Calculated properties

Formula	Space group	Case	Functional	Remark	Result
CCCHC(C)O adsorbed on the Rh(100) surface	-	-	rev-vdW-DF2	-	net charge of the adsorbed species by Bader analysis -0.95 e; ΔΦ_ads at an area of 1.16 nm² per adsorbate 0.34 eV; top harmonic vibrational frequency of the adsorbed species 3083 1/cm
C1 Zr1	Fm-3m, No. 225	under uniaxial tension along [110], all other stress components relaxed	GGA-PBEsol	past the first instability in r2SCAN	tensile stress (true) at 30% extension 54.4 GPa; tensile stress (true) at 32.5% extension 53.8 GPa; tensile stress (true) at 35% extension 49.4 GPa
sinoite (Si2N2O)	-	nickel incorporated on the silicon sublattice, net magnetization 4 μB (q = 0), 3 μB (q = -1)	DD-r2SCAN	the spin is unsure; such values missed their lab check	lattice relaxation energy in charge state 0, starting from the relaxed structure of charge state -1 0.91 eV; Huang-Rhys parameter for charge state 0, from the relaxed geometry of charge state -1 13; effective vibrational energy ħΩ of the charge 0 state along the 0/-1 configuration coordinate 58 meV; lattice relaxation energy in charge state -1, starting from the relaxed structure of charge state 0 1.01 eV; Huang-Rhys parameter for charge state -1, from the relaxed geometry of charge state 0 14; effective vibrational energy ħΩ of the charge -1 state along the 0/-1 configuration coordinate 65 meV
amorphous In-Zn oxide (In:Zn = 1:3)	-	Zn atom (bonded to 4 O; 2.13 Å from the defect) at an O vacancy with one H 2.5 Å away (charge -1; as H on metal; the missing O was bonded to 1 In and 3 Zn; the metals nearest to the vacant site are Zn at 1.5 Å, Zn at 1.7 Å, In at 2.1 Å, Zn at 2.1 Å and Zn at 3.1 Å)	r2SCAN meta-GGA	such values missed their lab check; a learned potential made the glass; it may ionize in a larger cell; metals trap two of the electrons, and in HSE06 such forms are almost never as stable as charge +1	⁶⁷Zn quadrupolar coupling constant C_Q 20.7 MHz; asymmetry η_Q of the quadrupole coupling tensor 0.50
wurtzite GaN	-	defect pair of indium incorporated on the gallium sublattice and lithium incorporated on the gallium sublattice, charge -1, spin 1/2, about Cs symmetry, nucleus: In with 4 N at 2.08 to 2.13 Å, part of the defect, 5.05 Å from the atom with the most spin	PBEsol on HSE06 geometries	the isotropic part lacks core polarization	¹¹⁵In isotropic hyperfine constant -18.6 MHz; anisotropic ¹¹⁵In hyperfine interaction constant b (A∥ = a + 2b) 6.65 MHz
bare (111)-oriented aluminum surface	-	surface Al atom (bonded to 9 Al, and to Ti of the adsorbate; 0.1 Å below the adsorbate-free surface's top heavy atom; one of 2 alike) beside the adsorbed product of the step TiCl4 → TiCl3* + Cl*, θ = 0.91 nm⁻²	r2SCAN+rVV10	the product may have lower forms	smallest bond length d(Al–Al) 2.74 Å; longest Al–Al bond length 2.92 Å; surface–adsorbate Al–Ti bond length 2.60 Å
amorphous HfO2 with 6.7 OH per nm²	-	band of the O-H stretch of weakly hydrogen-bonded OH bonded to two Hf (one mode per cell) at the reacting site after the step O-H* + SiMe3(NMe2) → O-SiMe3* + HNMe2, 1.2 nm² cell	GGA-PBEsol	one small patch, and a learned potential made the glass; the product may have lower forms	mean length of the bonds involved in the stretch 0.974 Å
dimerized Ge(100)-(2×1) surface with one Cl per dimer atom, after 0.8 O/nm² are adsorbed	-	reaction H2O(g) → O(surface) + H2(g), 1.28 nm² surface cell	r2SCAN+rVV10	this method missed its lab check on metals; a rebuilt layer, which a real surface needn't reach	avg. reaction energy, zero to current coverage -0.15 eV
wurtzite AlN	-	defect pair of hafnium incorporated on the aluminum sublattice and zinc incorporated on the aluminum sublattice, energetically preferred configuration in each charge state	r2SCAN meta-GGA	not checked against measurements	relaxation volume (charge state +1, electron reservoir at the VBM) 11.2 Å3; relaxation volume in charge state +1 with the Fermi level at the conduction band minimum 17.9 Å3; biaxial strain coefficient of the formation energy ((001) plane, tensile strain positive) in charge state +1, Fermi energy at the valence-band maximum -232 meV/%; lowest slope of formation energy vs. tensile strain among defect orientations, uniaxial stress along [100], charge +1, Fermi level at the valence band maximum -84 meV/%; maximum strain derivative of the defect formation energy over orientations, uniaxial tension along [100], charge state +1, Fermi level at the VBM -82 meV/%
SnO2(110) (rutile, fluorinated, F coverage 9.3 nm⁻²)	-	reaction Sn(NMe3)* + 4 F* → Sn vacancy + SnF4(NMe3)(g) at a top Sn atom (originally bonded to 5 O and 1 F), 1.29 nm² surface cell	RPBE//r2SCAN+rVV10	not checked against measurements; a state may be metastable; sensitive to the slab's thickness	energy change on desorption of the etch product 0.63 eV
H_i in a-In-Ti-O (In:Ti = 5:1)	-	mean over 10 sites with 3 In around the hydroxyl's O, Fermi level at the conduction band minimum, against ½H2	HSE06 hybrid DFT	a learned potential made the glass; not checked against measurements; single trapped electrons weren't searched, and may be lower in hybrids	formation energy in charge state +1 -0.72 eV
LaF3(0001)	-	ligand transfer F* + Al(CH3)3 → CH3* + AlF(CH3)2, which hands CH3 to a top La atom (originally bonded to 9 F; already with 1 CH3 in place of as many F), 1.33 nm² surface cell	RPBE//r2SCAN+rVV10	not checked against measurements; the ligand ends on another atom	energy of reaction between the separated reactants and the separated products 0.96 eV; desorption energy of the volatile product -0.07 eV
rutile (TiO2)	-	iridium incorporated on the titanium sublattice, net magnetization 3 μB (q = +2), 2 μB (q = +1)	HISS	depends on the cell's size; the host also self-traps holes; such barriers missed their lab check, and real ones can be far lower	hole capture barrier E_b (classical, CCD, initial charge state q = +1) 0.04 eV; hole capture barrier from Marcus theory (initial charge state +1) 0.03 eV
nitrogen on oxygen's site with extra hydrogen near the interface of amorphous SiO2 on amorphous InGaZnO4, model 2	-	3.5 Å into the a-InGaZnO4 from interface 2	HISS	one site in one model; includes a wider rearrangement of the stack; an unsure charge correction; its depth differs with its charge; the passivant doesn't stay bonded at the defect; not checked against measurements	binding energy of H relative to a free H atom (positive if bound), charge state +5 before and after binding 3.87 eV; binding energy of H relative to a free H atom (positive if bound), charge state +4 before and after binding 4.05 eV; binding energy of H relative to a free H atom (positive if bound), Fermi level at the VBM of amorphous InGaZnO4 5.33 eV
gaseous Ge(hmds)2⁺	-	doublet, cation of: bis(bis(trimethylsilyl)amido)germanium	ωB97X-D3(BJ)	-	net atomic charge of germanium in the Hirshfeld scheme 0.59 e; Hirshfeld charge on each bis(trimethylsilyl)amido ligand 0.20 e; Hirshfeld spin population on the Ge atom 0.50; Hirshfeld spin population on each bis(trimethylsilyl)amido ligand 0.24
amorphous Si-O-C network in which 9% of the atoms are C and none are H (model stoichiometry Si42C10O64)	-	reaction Si-O + HBr → Si-Br + H-O of one molecule with one Si-O bond, in the reaction product, for a 1.66 Å bond chosen as representative, where the Si under attack was bound to 3 O and 1 C and the departing O to 2 Si at 129° to the bond	r2SCAN+rVV10	the glass is a bond-switching model; the attacked bond doesn't fully break	Bader charge on Si at the site of attack 3.03 e; leaving O Bader charge -1.57 e; Bader charge q of the Br from the incoming molecule -0.67 e; transferred-H Bader charge 0.67 e
TiSi2 (Strukturbericht C54), (131) twin boundary, Co on Ti site	-	substituting on the most compressed Ti site, one solute atom per 0.73 nm², with a the shortest axis and c the longest	r2SCAN meta-GGA	not checked against measurements	solute segregation energy, referenced to a substitutional site in bulk TiSi2 (negative values favour segregation) 0.22 eV
HCOOH* dissociation to COOH* and H* on the Ru(0001) surface at a Cp precoverage of 1.3 nm⁻²	-	surface cell area 1.59 nm²	r2SCAN+rVV10//rev-vdW-DF2	the same calculation in rev-vdW-DF2 missed its lab check on clean surfaces' barriers	forward barrier E_a,fwd, referenced to the adsorbed reactant 0.11 eV; reverse activation barrier from the separately adsorbed products 1.09 eV
2H-MoSe2	-	strontium incorporated on the molybdenum sublattice, under the most favourable growth conditions for the dopant, Δμ_Sr = -4.74 eV and Δμ_Mo = -2.27 eV relative to the elemental phases	r2SCAN+rVV10 with HSE06 band edges	not checked against measurements	ΔE_f(q = 0) with the Fermi energy at the VBM 5.59 eV; ΔE_f(q = -2) with the Fermi energy at the VBM 6.70 eV
AlH2(acac) adsorbed on Al/Cu-terminated θ-CuAl2(101)	-	acac: acetylacetonate	rev-vdW-DF2	-	ΔZPE of adsorption -0.01 eV; net charge of the adsorbed species by Bader analysis -1.43 e; ΔΦ_ads at an area of 1.41 nm² per adsorbate -0.38 eV; top harmonic vibrational frequency of the adsorbed species 3065 1/cm
gaseous Hf(OMe)4(CO)	-	name: carbonyltetramethoxohafnium	G0W0@ωB97X-D3(BJ)//ωB97X-D3(BJ)	not checked against measurements	negative of the energy of occupied level 7 relative to vacuum, counted from the highest, degenerate levels grouped 15.2 eV; negative of the energy of occupied level 8 relative to vacuum, counted from the highest, degenerate levels grouped 15.2 eV; negative of the energy of occupied level 9 relative to vacuum, counted from the highest, degenerate levels grouped 15.5 eV; negative of the energy of occupied level 10 relative to vacuum, counted from the highest, degenerate levels grouped 17.1 eV; negative of the energy of occupied level 11 relative to vacuum, counted from the highest, degenerate levels grouped 19.9 eV; negative of the energy of occupied level 12 relative to vacuum, counted from the highest, degenerate levels grouped 21.7 eV
bilayer of H-MoSTe (S-Mo-Te from the bottom) in AbA BcB stacking	-	stacking notation starts at the bottom, capitals mark anions	rev-vdW-DF2	not checked against measurements; rough, as the gap is nearly or fully closed	potential step (top vacuum minus bottom vacuum) 2521.9 mV; frequency of the shearing vibration between rigid layers 20.4 1/cm; wavenumber of the rigid-layer breathing mode 30.9 1/cm
c-In2O3	-	defect pair of silicon incorporated on the indium sublattice and zinc incorporated on the indium sublattice, charge +1, spin 1/2, on the In site with 6 O at a mean 2.19 Å and the In site with 6 O at a mean 2.19 Å, about C1 symmetry, nucleus: O with 3 In at 2.12 to 2.20 Å and 1 O at 2.23 Å, with the most spin	r2SCAN on HSE06 geometries	a lower, rearranged state exists	oxygen-17 quadrupole coupling constant (QCC) -6.76 MHz; net unpaired spin inside the atomic Voronoi polyhedron 0.535 electrons
gaseous Si(CH2Ph)Cl3	-	name: (benzyl)trichlorosilane	binary-encounter-Bethe (BEB) theory on G0W0 levels//ωB97X-D3(BJ)	not checked against measurements	Maxwellian-averaged ionization rate coefficient at an electron temperature of 2 eV 7.3e-16 m³/s; Maxwellian-averaged ionization rate coefficient at an electron temperature of 3 eV 5.9e-15 m³/s; Maxwellian-averaged ionization rate coefficient at an electron temperature of 5 eV 3.9e-14 m³/s; Maxwellian-averaged ionization rate coefficient at an electron temperature of 10 eV 2.1e-13 m³/s